Computed values

Task: estimate the RPBE//rev-vdW-DF2 result for Ti(N(CH3)2)(NH3) adsorbed on N/Ti-terminated TiN(100) (remark: the same calculation in rev-vdW-DF2 missed its lab check).
Answer: formation energy (reference phases: Ti(s), CH4(g), NH3(g), H2(g)) 2.74 eV

Q: What does HISS give for interstitial hydrogen in amorphous gallium zinc oxide (Ga:Zn = 2:1) (168-atom supercell, sample 6) (remark: a learned potential made the glass; not checked against measurements)?
A: The (+1/-1) CTL below the CBM (minimum-energy site for each charge, hydridic H only at -1) is 0.05 eV and the energy separation E_C − E_T for the +1/-1 transition between the lowest-energy sites of the two charge states is 0.13 eV.

Task: estimate the ωB97M-V//PBE0-D3(BJ) result for the gas-phase reaction Cu(dmap) + H2O → Cu(OH) + Hdmap (dmap: 1-dimethylamino-2-propoxo) (remark: not checked against measurements; the saddle lies below the separated products; the reactants first form a complex; the barrier from the reactants' complex may be much higher).
Answer: apparent enthalpy barrier of the single step at 298 K, relative to infinitely separated reactants -71.0 kJ/mol, one-step Gibbs activation energy at 298 K and 1 bar with respect to the free reactants -22 kJ/mol, one-step Gibbs activation energy at 500 K and 1 bar with respect to the free reactants 12 kJ/mol and one-step Gibbs activation energy at 700 K and 1 bar with respect to the free reactants 46 kJ/mol

Task: estimate the PBE0-D3(BJ)//ωB97X-D3(BJ) result for the gas-phase dissociative electron attachment e⁻ + Zn(allyl)Me → ZnMe⁻ + allyl (remark: not checked against measurements).
Answer: thermochemical onset at 0 K 1.56 eV

Task: estimate the PBEsol on HSE06 geometries result for an oxygen divacancy in HfSiO4 (space group I4_1/amd, tetragonal) (charge -3, spin 1/2, about C1 symmetry, nucleus: O with 1 Si at 1.62 Å and 2 Hf at 2.17 to 2.36 Å, 3.7 Å from the atom with the most spin) (remark: the sign means little, as η is near 1).
Answer: ¹⁷O quadrupole coupling constant 2.53 MHz

Task: estimate the rev-vdW-DF2//r2SCAN+rVV10 result for the reaction SiH2Cl2(g) → SiHCl2* + H* (dissociative adsorption; SiHCl2 goes to the Ge atom and H to the Si atom) at two bonded surface atoms (bare Si and bare Ge) on otherwise hydrogen-terminated Si(110) surface (surface cell area 1.25 nm²) (remark: not checked against measurements).
Answer: adsorption energy before reaction (negative if bound) -0.38 eV and overall reaction energy, from the separated reactants to the product -1.89 eV

Q: What does PBE0-D3(BJ)//ωB97X-D3(BJ) give for the polar dissociation of an isolated TiCl2Br2 molecule to TiCl2Br⁺ and Br⁻ by electron impact (remark: not checked against measurements)?
A: The thermochemical onset at 0 K is 8.76 eV.

Task: estimate the r²SCAN result for a regular O atom near the interface of amorphous Al2O3 on β-Ga2O3(-201) (1.9 Å into the amorphous Al2O3 from interface 2, total charge +1, reaction: O-H → H on another O, sought towards the channel's middle) (remark: one path at one site in one model; not checked against measurements).
Answer: activation energy of the forward reaction 0.13 eV, reverse energy barrier 0.08 eV and energy difference between final and initial states, E_f − E_i 0.05 eV

Task: estimate the harmonic transition-state theory on RPBE//rev-vdW-DF2 result for the reaction cyclo[C(CH2CH3)CH2CH2CH2CH2]* → cyclo[C(CH2CH3)CH2CH2CH2CH]* + H* on Al/Ir-terminated IrAl(110).
Answer: lg(k_fwd/s⁻¹) at 200 °C 7.9, lg(k_fwd/s⁻¹) at 300 °C 8.8, lg(k_fwd/s⁻¹) at 400 °C 9.5 and 300 °C reverse rate constant per site at unit coverages, log10(k/s⁻¹) 1.3

Q: What does HSE give for copper replacing gallium in GaN (lowest-energy structure taken separately for each charge) (remark: not checked against measurements)?
A: The minimum principal component of the elastic dipole tensor for q = 0 (positive = expansive) is -1.7 eV, the middle principal value of the elastic dipole tensor P_ij at q = 0 (positive = expands the crystal) is -1.5 eV and the P_1 in the 0 charge state (elastic dipole principal values ordered P_1 ≥ P_2 ≥ P_3, positive for dilatation of the crystal) is 4.2 eV.

Q: What does r2SCAN+rVV10 give for the reaction O-H* + Ru(acac)3 → O-Ru(acac)2* + Hacac (Ru(acac)3 = tris(acetylacetonato)ruthenium) at a full inhibitor layer of (dimethylamino)trimethylsilane (bound by SiMe3(NMe2) + H* → SiC3H9* + C2H7N; 2.8 per nm²) on amorphous SiO2 with 4.1 OH per nm² (1.45 nm² cell) (remark: not checked against measurements; crowded by its periodic images; from a constrained structure, not a true saddle; one patch of a glass that a learned potential made; the slab has a lower form)?
A: The E_a from the adsorbed state is 3.71 eV.

Task: estimate the ωB97M(2)//PBE0-D3(BJ) result for the gas-phase reaction Ge(OEt)4 → Ge(OEt)3 + OEt (remark: not checked against measurements).
Answer: bond strength as the dissociation enthalpy at T = 298 K 390.8 kJ/mol

Q: What does HSE06//r2SCAN+rVV10 give for the removal of one surface atom as SiF(g) on Si(100)-(2×1), with one OH and one H on each dimer, and every OH on the same side of the row, after replacing 3.4 OH per nm² by F (1.18 nm² cell) (remark: not checked against measurements; an upper bound)?
A: The lowest removal energy found among the sites, with any ligands supplied by the surface is 6.15 eV.

Q: What does rev-vdW-DF2 give for OH-covered Si-terminated CoSi2(111) (1.12 nm² surface supercell) (remark: not checked against measurements; the surface itself rearranges; lies above a mixture of thinner and denser layers in rev-vdW-DF2; the thin slab's top layer has slid)?
A: The E_f per adsorbate at 5.4 nm⁻² (average, referenced to H2O(g) and H2(g)) is -0.94 eV, the E_f per adsorbate at 8.1 nm⁻² (average, referenced to H2O(g) and H2(g)) is -1.03 eV and the E_f per adsorbate at 9.9 nm⁻² (average, referenced to H2O(g) and H2(g)) is -0.98 eV.

Q: What does r²SCAN give for a Ga atom (bonded to 4 O; 3.91 Å from the defect) at an O vacancy (charge 0; the missing O was bonded to 3 In and 1 Ga; nearest metals In at 1.7 Å, In at 2.2 Å, Ga at 2.2 Å, In at 2.3 Å and Ga at 3.5 Å) in amorphous InGaZnO4 (remark: not checked against measurements; a learned potential made the glass; it may ionize in a larger cell; with the core hole its sign may differ)?
A: The initial-state ΔBE(Ga 1s) vs. the Ga mean in the defect-free film is -0.26 eV and the ΔE_B(Ga 1s, initial state) with respect to the same site in the defect-free cell is -0.08 eV.

Task: estimate the r2SCAN molecular dynamics result for a primary C recoil in SiC (space group P6_3mc, hexagonal) (4H polytype, PKA on one of the inequivalent sites with 4 Si nearest neighbors, 192-atom supercell at 0 K, recoil toward a bonded neighbor about 3° off that bond axis, 3° from the closest bond direction, 68° from the c axis, impact parameter 0.1 Å with the Si atom 1.9 Å ahead, single trajectory at a PKA energy of 42.8 eV).
Answer: displacement of the primary knock-on atom from its lattice site at 24.45 fs 1.33 Å, displacement of the primary knock-on atom from its lattice site at 36.17 fs 1.92 Å, displacement of the primary knock-on atom from its lattice site at 55.23 fs 1.42 Å, displacement of the primary knock-on atom from its lattice site at 80.17 fs 0.42 Å, displacement of the primary knock-on atom from its lattice site at 121.24 fs 0.87 Å and displacement of the primary knock-on atom from its lattice site at 181.43 fs 0.74 Å

Task: estimate the ωB97M-V/C-PCM//B3LYP-D4 with no outer waters and a literature proton hydration energy result for the acid ionization of [MoO2F2(H2O)2] to [MoO2F2(OH)]⁻ and H⁺ with loss of H2O in aqueous solution (remark: the same calculation in ωB97M-V/SMD missed its lab check).
Answer: ionisation constant pKa at 25 °C -0.2

Q: What does GGA-PBEsol give for LiBaGe2 (space group Pnma, orthorhombic) (DFT-r2SCAN optimised structure, b_0 < a_0 < c_0)?
A: The mean Fermi velocity v_F is 5.88 ×10⁵ m/s.

Task: estimate the DD-PBE0 + transition-state theory with r2SCAN prefactors result for interstitial hydrogen in amorphous indium gallium oxide (In:Ga = 1:2) (180-atom supercell, sample 6) (remark: a learned potential made the glass; the activation energy is too high, to judge by measurements).
Answer: log10 D (cm²/s) at 100 °C, E_F at the CBM, with trapping in charge state -1 -18.8, log10 D (cm²/s) at 200 °C, E_F at the CBM, with trapping in charge state -1 -15.0, log10 D (cm²/s) at 300 °C, E_F at the CBM, with trapping in charge state -1 -12.6 and log10 D (cm²/s) at 400 °C, E_F at the CBM, with trapping in charge state -1 -10.9

Q: What does ωB97M-V/SMD//B3LYP-D4 give for the second intermediate in the aqueous cleavage of the B-N bond of B(OH)2-NHB(NH2)2 (a cluster model of boron nitride) by water (helped by H3PO4) (3 further explicit waters, etchant at 1 mol/L, associative path; at this point: adduct)?
A: The B-N WBO (bond to leaving group) is 0.61, the intrinsic atomic orbital partial charge on the central boron atom is 0.88 e and the IAO charge on the leaving N is -0.72 e.

Task: estimate the r2SCAN+rVV10 result for a neutral O atom on C's site in hydrogen-covered (000-1) surface of 4H-SiC (0.98 nm² surface cell) (remark: includes a rearrangement of the surface).
Answer: Hirshfeld charge of the O atom (in the top atomic layer) -0.22 e, Hirshfeld charge of the O atom (in the third atomic layer) -0.19 e and Hirshfeld charge of the O atom (in the fifth atomic layer) -0.21 e

Q: What does harmonic transition-state theory on rev-vdW-DF2 give for the reaction Mo(NH3)Cl* → Mo(HCl)(NH2)* on Mo/N-terminated β-Mo2N(001) (remark: this method missed its lab check on barriers; only an estimate, as no saddle converged)?
A: The lg(k_fwd/s⁻¹) at 200 °C is -6.6, the lg(k_fwd/s⁻¹) at 300 °C is -3.0, the lg(k_fwd/s⁻¹) at 400 °C is -0.5 and the log10 k_r (s⁻¹) for the reverse reaction at 300 °C is 10.0.

Task: estimate the ωB97X-D3(BJ) result for gaseous CBr3 (name: tribromomethyl radical).
Answer: center–ligand internuclear distance R(C–Br) 1.854 Å and Br-C-Br bond angle 118 °

Task: estimate the ωB97M-V with measured sublimation enthalpies result for the reaction Ta(CH3)3Cl2(g) + H2(g) → Ta(s) + 3 CH3(g) + 2 HCl(g) (remark: this method missed its lab check).
Answer: ΔH_r at 298 K 5.82 eV

Q: What does rev-vdW-DF2 on r2SCAN+rVV10 geometries give for one He atom in a-SiOC (9 at.% C, H-free, Si42C10O64 supercell) (bottleneck geometry for a single cell: centre to nearest atom of the empty glass 2.86 Å, ring composition 12 Si, 1 C and 11 O, shortest guest–glass separation He···O 2.87 Å) (remark: not checked against measurements; the glass is a bond-switching model; the top is approximate, as no saddle converged)?
A: The permeation barrier (highest point on the lowest-barrier path through the glass, relative to the free gas) is -0.03 eV and the migration barrier from the lowest-energy site to the highest saddle point on the most favorable path through the glass is 0.03 eV.

Q: What does transition-state theory on r2SCAN-D4//PBE0-D3(BJ) give for the gas-phase reaction Ru(EtCp)(dmpd) + NH3 → Ru(dmpd)(NH2) + EtCpH (dmpd: 2,4-dimethylpentadienyl) (remark: not checked against measurements; the saddle lies below the separated products; the barrier from the reactants' complex may be much higher)?
A: The decadic logarithm of the rate per molecule (s⁻¹) at T = 200 °C with 100 Pa of the co-reactant is -15.2, the decadic logarithm of the rate per molecule (s⁻¹) at T = 300 °C with 100 Pa of the co-reactant is -11.6 and the decadic logarithm of the rate per molecule (s⁻¹) at T = 400 °C with 100 Pa of the co-reactant is -9.6.

Q: What does harmonic transition-state theory on optB88-vdW//rev-vdW-DF2 give for the reaction Ni(CH2CHCH2)2* → Ni(CH2CHCH2)* + CH2CHCH2* on Ni/Si-terminated NiSi(111) (remark: the same calculation in rev-vdW-DF2 missed its lab check on barriers)?
A: The lg(k_fwd/s⁻¹) at 200 °C is 5.8, the lg(k_fwd/s⁻¹) at 300 °C is 7.0, the lg(k_fwd/s⁻¹) at 400 °C is 7.8, the 300 °C reverse rate constant per site at unit coverages, log10(k/s⁻¹) is -6.2 and the log10 of the fraction of gas-phase collisions with the surface that lead to reaction at 300 °C is 0.0.

Q: What does optB88-vdW//rev-vdW-DF2 give for the elementary step O2* → 2O* on Rh(111) in the presence of 3.0 CH2CHCH2* per nm² (1.01 nm² surface supercell) (remark: the same calculation in rev-vdW-DF2 missed its lab check on clean surfaces' barriers)?
A: The E_TS − E_IS, with the adsorbed reactant as initial state is 0.04 eV and the reverse reaction barrier with respect to separately adsorbed products is 2.57 eV.

Q: What does HSE give for interstitial oxygen in β-Si3N4 (charge +1, spin 1/2, about C1 symmetry, nucleus: Si with 4 N at 1.69 to 1.80 Å, 1.8 Å from the atom with the most spin, the higher in isotropic coupling's size of 2 such) (remark: the isotropic part lacks core polarization)?
A: The weakest principal silicon-29 hyperfine coupling is 18.4 MHz, the ²⁹Si A-tensor principal component of second-largest magnitude is 18.9 MHz and the largest-magnitude principal component of A(²⁹Si) is 19.1 MHz.

Q: What does CCSD(T)//ωB97X-D3(BJ) give for the gas-phase dissociative ionization e⁻ + AlMe2Cl → AlMe2 + Cl⁺ + 2 e⁻ (remark: not checked against measurements)?
A: The thermochemical onset at 0 K is 18.18 eV.

Q: What does ωB97M-V//ωB97X-D3(BJ) give for the gas-phase dissociative ionization e⁻ + Sb(vinyl)2 → Sb(vinyl)⁺ + C2H3 + 2 e⁻ (remark: not checked against measurements)?
A: The thermochemical onset at 0 K is 10.52 eV.

Q: What does rev-vdW-DF2 give for the reaction RuCp2* → Ru(Cp)* + (Cp)* on Ru(10-11) (remark: the saddle is mainly another motion than the bond's breaking)?
A: The transition-state Ru–C bond length for the bond being broken is 2.27 Å, the rigid-slab imaginary frequency at the first-order saddle point, given as a positive number is 35 1/cm, the Bader charge on the adsorbate in the transition state (net) is -0.12 e and the ZPE difference between transition state and initial state is -0.07 eV.